Simulation summary

V5NiSi2 in P-4m2 / DFT-PBEsol / K0: 211 GPa
Ba-Sr-Hg-Sn compound BaSrHgSn in F-43m / PET-OMAD-S (machine-learned potential) / K0: 30 GPa
cesium molybdenum iodide (Cs2MoI6) in P-3m1 / DFT-PBEsol / K0: 12 GPa
SbSeBr (antimony selenide bromide) in P63mc / PET-OMAD-S+D3(BJ) (machine-learned potential) / K0: 31 GPa
zirconium tantalum silicide (ZrTa3Si2) in Fmm2 / MACE-MPA-0 (machine-learned potential) / K0: 202 GPa
iridium platinum silicide (IrPtSi2) in Pmc21 / DFT-PBEsol / K0: 218 GPa
Ta-Ag compound Ta3Ag in Pm-3n / DFT-HSE06 / K0: 192 GPa
PtRu8 in I4/mmm / DFT-r2SCAN / K0: 325 GPa
ordered Ba3Mg0.5Hg0.5 in I4/mmm / HSE03 / K0: 11 GPa
LuSc5Se4P4 in P-1 / MACE-MPA-0 (machine-learned potential) / K0: 50 GPa
PbCuPt2O6 in Cmmm / MACE-MPA-0 (machine-learned potential) / K0: 137 GPa
potassium lanthanum telluride (KLaTe4) in P4/nbm / DFT-PBEsol / K0: 26 GPa